{"formula": "Ca3MgAg2", "sg": "P4/mmm", "xc": "DFT-PBEsol", "near-Fermi-level density of states (DOS, window half-width ≈ 0.4 eV) [states/eV per atom]": 0.734}
{"formula": "La6In2GaGe", "sg": "No. 22", "xc": "hybrid DFT (HSE06)", "near-Fermi-level density of states (DOS, window half-width ≈ 0.4 eV) [states/eV per atom]": 0.620}
{"formula": "face-centered cubic Ac", "xc": "DFT (r2SCAN)", "near-Fermi-level density of states (DOS, window half-width ≈ 0.4 eV) [states/eV per atom]": 1.567, "modulus of rigidity (Hill average) [GPa]": 10.02, "E_Hill [GPa]": 26.16, "second-order elastic constant C11 [GPa]": 29.55, "second-order elastic constant C12 [GPa]": 18.85, "second-order elastic constant C44 [GPa]": 15.24}
{"formula": "La6NbO12", "sg": "R-3", "xc": "OFR2", "near-Fermi-level density of states (DOS, window half-width ≈ 0.4 eV) [states/eV per atom]": 0.882}
{"formula": "PuSe", "sg": "Fm-3m", "xc": "DFT (r2SCAN)", "near-Fermi-level density of states (DOS, window half-width ≈ 0.4 eV) [states/eV per atom]": 1.200, "spin polarisation near the Fermi level [%]": 80.58, "largest on-site spin moment [μB]": 5.222}
{"formula": "YbCoIn5", "sg": "No. 123", "xc": "TM", "remark": "doubtful", "near-Fermi-level density of states (DOS, window half-width ≈ 0.4 eV) [states/eV per atom]": 0.485}
{"formula": "Ta8RuAlC6", "sg": "No. 187", "case": "Sc atom occupying a Ta lattice site (site 2 of 4), with 12.5% scandium", "xc": "revTPSS", "near-Fermi-level density of states (DOS, window half-width ≈ 0.4 eV) [states/eV per atom]": 0.372}
{"formula": "A-site-ordered perovskite YFe4Cu3O12", "case": "neutral missing Cu atom, 40 atoms/cell", "xc": "DFT-PBEsol", "near-Fermi-level density of states (DOS, window half-width ≈ 0.4 eV) [states/eV per atom]": 0.561, "spin polarisation near the Fermi level [%]": -31.93, "net μ_spin per cell [μB]": 13.76, "largest on-site spin moment [μB]": 1.461}